Simulation summary

CoGdNi4 [Cmmm] was studied in r²SCAN (remark: doubtful: it includes the strain energy of another functional's geometry), where its energy of mixing from GdCo5 and GdNi5 in the P6/mmm structure equals 5.549 meV/atom.

Co3GdNi2 [P6/mmm] was studied in r²SCAN (remark: doubtful: it includes the strain energy of another functional's geometry), where its energy of mixing from GdCo5 and GdNi5 in the P6/mmm structure equals 17.65 meV/atom.

Within r²SCAN, Co2GdNi3 [Cmmm] (remark: not the ground state; doubtful: it includes the strain energy of another functional's geometry) is found to have an energy of mixing from GdCo5 and GdNi5 in the P6/mmm structure of 0.378 meV/atom.